Formula, Case, Method, Remark, Result
clean TiN(100), "I atom (in H2ISi; bonded to Si, and to Ti of the surface) of the adsorbed product of the step SiH2I2 → SiH2I* + I*, coverage 0.86 × 10¹⁴ cm⁻²", r2SCAN+rVV10, the program warned about the relaxation's electronic state; the product may have lower forms, length of the I–Si bond 2.62 angstrom; length of the I-Ti bond to the substrate 3.01 angstrom; Δz above the uppermost heavy atom of the adsorbate-free surface 2.9 angstrom
"hydroxylated hexagonal La2O3(0001), with 10.0 OH per nm²", "I atom (in H2ISi; bonded to Si) of reacted SiH2I2 (split into H2ISi (on O) and I (on La)), coverage 0.83 per nm²", r2SCAN+rVV10, "one of several forms of this termination; the surface is metastable, as it has a lower form; other products may be lower", length of the I–Si bond 2.51 angstrom; Δz above the uppermost heavy atom of the adsorbate-free surface 2.6 angstrom